HSE06 ΔSCF on r2SCAN+rVV10 geometries run on clean β-Si3N4(0001) surface, N atom (in C6H17N2Si; bonded to 2 C and Si, and to Si of the surface; N-C 1.49 to 1.50 Å, N-Si 2.14 Å, N-surface Si 1.80 Å) of reacted SiMe2(NMe2)2 (split into C6H17N2Si (on N and Si) and H (on N)), coverage 0.67 × 10¹⁴ cm⁻² (remark: its lab check passed, but had no case like this; the surface is metastable, as it has a lower form; other products may be lower) finished: binding energy Eb of the nitrogen 1s level with respect to the vacuum level of the surface without adsorbates (calibrated to one measured line) = 405.15 eV, ΔBE(N 1s) vs. the substrate peak = 2.49 eV
PBEsol ΔSCF on r2SCAN+rVV10 geometries run on hydroxylated m-HfO2(-111) with terminal and bridging OH coverages of 2.3 and 2.3 nm⁻², N atom (bonded to C and Mo; one of 2 alike) of intact adsorbed Mo(NtBu)2(NMe2)2, coverage 0.57 × 10¹⁴ cm⁻² (remark: its lab check passed, but had no case like this) finished: binding energy Eb of the nitrogen 1s level with respect to the vacuum level of the surface without adsorbates (calibrated to one measured line) = 402.26 eV